Computed values

Ge2S3Te, two-dimensional structure, biaxial strain ε_∥ = +1.6% by DFT-r2SCAN -> average nearest-neighbour interatomic distance 2.478 angstrom, thickness between the outermost atoms 3.762 angstrom, minimum first-shell distance around Te 2.762 angstrom, maximum first-shell Te–neighbour separation r_max 2.833 angstrom
rhombohedral NbScCaBaO6 [R3] by DFT-HSE06 -> calculated min. direct gap 4.861 eV, hole effective mass m_h* harmonically averaged over directions 3.015 m_0
C6H5N3OTe [P21], at 6 GPa by PET-OMat-S+D3(BJ) (machine-learned potential) -> volume 9 A^3/atom
trigonal TaMoTiC3 [P3m1], 16 GPa by DFT-HSE06 -> average DOS within approximately ±0.2 eV of the Fermi level 0.240 states/eV per atom
tetragonal CuIr2Hf [P4/mmm] by mBEEF -> formation energy per atom -0.6 eV/atom
hexagonal AuCaAs [P-6m2] by LDA (VWN) -> average DOS within approximately ±0.2 eV of the Fermi level 0.292 states/eV per atom, Fermi velocity averaged over the Fermi surface 4.389 10⁵ m/s
rhombohedral CuGdF6 [R-3m] by DFT-r2SCAN (remark: without LO-TO splitting) -> ω_max(Γ) 599 1/cm
rhombohedral Bi2Sn2Ca [R-3m], (10-10) in-plane biaxial strain of -2% by DFT (LDA) -> calculated VBM–CBM gap 0.0 eV
Np2Pd2In [P4/mbm] by DFT-PBEsol (remark: not the ground state) -> polycrystalline transverse sound velocity 1.437 km s⁻¹, Debye temperature from elastic constants 174.6 K
orthorhombic InV5 [Cmmm] by DFT-HSE06 -> average DOS within approximately ±0.2 eV of the Fermi level 0.503 states/eV per atom, G_Hill 87.44 GPa, Hill Young's modulus E_H 225.2 GPa, ν (Hill average) 0.288, longitudinal wave velocity of the polycrystalline aggregate 6.406 km s⁻¹, polycrystalline transverse sound velocity 3.497 km s⁻¹
trigonal PtCo2 [P-3m1], (0001) in-plane biaxial strain of +2% by MEAM (force field) -> E_strain 11.49 meV atom⁻¹, average of the two in-plane principal stresses (tension taken as positive) 6.837 GPa
triclinic C4H8N2O2Se [P-1], (010) in-plane biaxial strain of -0.5% by HSE06+D3 -> volume 10 A^3/atom